Calculations on the (110) fluorite-type RaF<sub>2</sub> surface (t<sub>film</sub> = 9.0 Å) with HSEsol yield a calculated minimum direct band gap of 6.938 eV.
With HSE12s, we obtain for the (110) SrCaSi surface in F-43m, #216 (t<sub>film</sub> = 5.2 Å) a calculated minimum direct band gap of 0.808 eV.
Calculations on the (100) Tl<sub>2</sub>TiO<sub>3</sub> surface in Pnma, #62 (t<sub>film</sub> = 6.3 Å) with N12-SX (remark: doubtful: the cells may differ in a second way, such as a distortion that only some of them made, so their differences needn't come from the stated change) yield a calculated minimum direct band gap of 4.136 eV.
With rVV10, we obtain for a two-dimensional (2D) nanosheet of PtOF<sub>2</sub> in Pca2<sub>1</sub>, #29 (2-layer-thick film) a calculated minimum direct band gap of 0.635 eV.
Calculations on IrAlF6 in R-3 with hybrid DFT (HSE06) yield a calculated minimum direct band gap of 4.460 eV.
With DFT (PBEsol), we obtain for the (100) BaAgSF surface in P4/nmm, #129 (t<sub>film</sub> = 16.8 Å) a calculated minimum direct band gap of 1.394 eV.
With HSEsol, we obtain for the (100) Mg<sub>3</sub>Hf<sub>2</sub>TiN<sub>6</sub> surface in C2/m, #12 (t<sub>film</sub> = 6.6 Å) a calculated minimum direct band gap of 1.846 eV.
Calculations on the (100) CsAgCdTe<sub>2</sub> surface in I-4m2, #119 (t<sub>film</sub> = 4.6 Å) with N12-SX yield a calculated minimum direct band gap of 1.918 eV.
With DFT (r2SCAN), we obtain for the (11-20) CsScS<sub>2</sub> surface in R3m, #160 (t<sub>film</sub> = 17.2 Å) a calculated minimum direct band gap of 2.171 eV.
With DFT (r2SCAN), we obtain for the (11-20) ordered Al<sub>0.5</sub>Ga<sub>0.5</sub>N surface in P3m1, #156 (t<sub>film</sub> = 7.9 Å) a calculated minimum direct band gap of 2.541 eV.
With TM, we obtain for ordered CdS<sub>0.4</sub>Se<sub>0.6</sub> in C2, #5 a calculated minimum direct band gap of 0.897 eV.
Calculations on In<sub>3</sub>GaAl<sub>2</sub>N<sub>6</sub> in C2, #5 with HSEsol yield a calculated minimum direct band gap of 2.155 eV.